oxygen interstitial near the heterointerface of an amorphous HfO2 film on amorphous SiO2, 1.0 Å into the amorphous HfO2 from interface 2, bonded to 2 Hf + 1 O at charge +2, bonded to 2 Hf + 1 Si at charge -2, Fermi level at the VBM of amorphous HfO2, against O2 molecules; HISS (remark: one site in one model; the defect moves or rebonds away from this site; not converged with the cell's size; not checked against measurements); formation energy for a defect charge of -2: 6.10 eV